DFT results

We ran r²SCAN+SOC on a (112̄0) slab of trigonal TaNb₂VC₂ (P3m1, No. 156) (4.6 Å thin film) (remark: doubtful) and found that its work function φ is 3.40 eV. When a (101̄0) slab of rhombohedral ScRh₄Ga₃ (R3̄m, No. 166) (6.2 Å thin film) is calculated with DFT-HSE06, the work function φ is 4.14 eV. We ran BEEF-vdW on a (100) film of SrAuBi2 (about 7 Å thick (on the ordered crystal's own axes), with Ca for the outermost Sr) and found that its work function φ is 3.90 eV. We ran DFT-r2SCAN on a (0001) slab of CrSi2-type niobium digermanide (9.0 Å thin film) and found that its work function φ is 4.28 eV. When a (112̄0) slab of hexagonal TaW₂MoP₄ (P6̄m2, No. 187) (8.1 Å thin film) is calculated with HISS, the work function φ is 4.58 eV. When the (010) surface of Y6GeTe3Se2 (C2/m) (6.2 Å film) is calculated with DFT-HSE06, the work function φ is 2.67 eV. We ran DFT-r2SCAN on a (001) slab of orthorhombic TiCoAl (Cmcm, No. 63) (6.0 Å thin film) and found that its work function φ is 4.21 eV. When a slab model of the (100) surface of TiCo₂Al (approximately 9 Å thick, indexed in the ordered unit cell, with Ga on the outermost Al sites) is calculated with DFT-r2SCAN (remark: doubtful: the cells may be in different spin or electronic states, so their differences needn't come from the stated change), the work function φ is 4.00 eV. When a (112̄0) slab of rhombohedral YSc₂N (R3̄m, No. 166) (9.7 Å thin film) is calculated with DFT-r2SCAN, the work function φ is 3.13 eV. When a (101̄0) slab of hexagonal Pd₆Cu₂Ge (P6̄2m, No. 189) (18.8 Å thin film) is calculated with vdW-DF3-opt2, the work function φ is 5.12 eV. We ran DFT-r2SCAN on a slab model of the (001) surface of Mn₄GeS₈ (thickness: approx. 14 Å, indexing: ordered cell) (remark: doubtful) and found that its work function φ is 4.97 eV. When a (112̄0) slab of trigonal discandium carbide (Sc₂C) (P3̄m1, No. 164) (11.5 Å thin film) is calculated with DFT-HSE06, the work function φ is 3.02 eV. We ran DFT-PBEsol on a 2D form of Mn₂CoO₆ and found that its work function φ is 7.59 eV. When a slab model of the (100) surface of SrMnSi (approximately 10 Å thick, indexed in the ordered unit cell, with Ca on the outermost Sr sites) is calculated with DFT-PBEsol, the work function φ is 3.42 eV. When a (100) slab of tetragonal MnAg₃Se₄ (I4̄2m, No. 121) (5.8 Å thin film) is calculated with DFT-PBEsol, the work function φ is 5.03 eV. We ran HSE12s on a (110) slab of tetragonal MoRuAl (I4mm, No. 107) (4.2 Å thin film) (remark: doubtful) and found that its work function φ is 4.76 eV.